First-principles data

compound & space group & system & method & remark & result \\
\hline
amorphous InGaZnO$_4$ cooled from the melt at 270 K/ps & - & O atom (bonded to 1 In, 2 Ga and 1 Zn at 1.84 to 2.29 Å), defect-free, quenched sample 1 & r2SCAN with semicore states & such values missed their lab check; a learned potential made the glass & ¹⁷O quadrupole coupling C_Q (eQV_zz/h) -1.95 MHz \\
amorphous oxide of Ga and Zn in the atomic ratio 2:1 & - & Ga atom (bonded to 4 O at 1.85 to 1.89 Å), defect-free, quenched sample 1 & r2SCAN meta-GGA & such values missed their lab check; a learned potential made the glass & ⁷¹Ga QCC (C_Q) -9.3 MHz; electric field gradient asymmetry parameter 0.72 \\
AlNi & Pm$\bar{3}$m, cubic & under a constant hydrostatic pressure of 8 GPa, in tension along [100], other stresses relaxed, stress and strain counted from the hydrostatic state & r2SCAN meta-GGA & - & relative change in volume ΔV/V$_0$ under 1% tensile strain 0.2 %; relative change in volume ΔV/V$_0$ under 2.5% tensile strain 0.5 %; relative change in volume ΔV/V$_0$ under 5% tensile strain 1.0 %; relative change in volume ΔV/V$_0$ under 7.5% tensile strain 1.3 %; relative change in volume ΔV/V$_0$ under 10% tensile strain 1.7 %; relative change in volume ΔV/V$_0$ under 12.5% tensile strain 2.1 % \\
Os & P6$_3$/mmc, hexagonal & H at a vacancy trap site, H next to 3 Os & r2SCAN meta-GGA & - & binding energy E$_b$ between the vacancy and the H interstitial (zero-point vibrations omitted, positive if binding is favourable) 0.95 eV; interstitial H–vacancy binding energy including zero-point energy (positive = attractive) 0.94 eV \\
W adatom (single) on W(110), top layer W_3Zn in composition & - & - & RPBE & not checked against measurements; the added element's arrangement is assumed & lowest hopping diffusion barrier 1.911 eV \\
corundum (Al$_2$O$_3$) & - & Mg on the Al site, charge -1, no free-carrier scattering, 1e20 defects/cm³, averaged over directions & HSE06 (partly with r2SCAN force constants) + T-matrix and Boltzmann transport & the same calculation in r2SCAN missed its lab check on dopants that give free carriers & lattice thermal conductivity at 300 K with defect scattering from the mass difference only 37.3 W/m-K \\
vacancy on an N site in a TiN(001)/a-HfO$_2$/TiN(001) stack enriched by 5.2 O atoms per square nanometre & - & 4.3 Å inside the electrode from interface 1, at a site bonded to 6 Ti, 8.6×10¹³ per cm² & GGA-PBEsol & one site in one model; includes another atom's leaving its site; includes a wider rearrangement of the stack; not checked against measurements & E$_f$ at the electrode's E$_F$ (N$_2$ molecule reference) 2.24 eV \\
reaction SiH$_3$(OCH$_2$CF$_3$)(g) + e⁻ → SiH$_2$(OCH$_2$CF$_3$)⁺(g, rearranged) + H⁻(g) + e⁻ & - & - & B2GP-PLYP-D3(BJ)//ωB97X-D3(BJ) & not checked against measurements & thermodynamic threshold energy at 0 K 9.77 eV \\
the Σ49 (9-14)[11-2] symmetric tilt grain boundary in bcc Nb & - & - & r2SCAN + Landauer transport & this method missed its lab check; a lower structure may exist & ASR (area-specific resistance) 0.787 fΩ m²; 1 − T̄ (T̄ = mean electron transmission probability) 60.0 %; G/A (Landauer) 0.7624 ×10¹⁵ S/m² \\
the gas-phase dissociative ionization e⁻ + AlH(OH)2 → AlH(OH) + OH⁺ + 2 e⁻ & - & - & B2GP-PLYP-D3(BJ)//ωB97X-D3(BJ) & not checked against measurements & thermodynamic threshold energy at 0 K 18.45 eV \\
the reaction SiClN(C(CH3)(NCH3))(CH3)* → Me-amd* + SiCl* on Si-terminated MnP-type RhSi(011) (axes b < a < c) & - & Me-amd: N,N'-dimethylacetamidinate & rev-vdW-DF2 & - & breaking N-Si bond distance at the TS 2.58 angstrom; magnitude of the imaginary frequency at the transition state in the rigid-slab approximation 55 cm⁻¹; net charge on the adsorbate at the saddle point (Bader partitioning) -0.36 e; ZPE correction to E$_a$,fwd -0.05 eV \\
polar orthorhombic (Pca21) HfO2 with Al on 12.5% of the cation sites, Ce on 6.25% of the cation sites and compensating vacancies on 3.12% of the O sites & - & stress-free, one quasi-random Hf26Al4Ce2O62 cell & r2SCAN+rVV10 & - & crystallographic density 9.501 g/cm³; effective polar optical phonon frequency 279 cm⁻¹ \\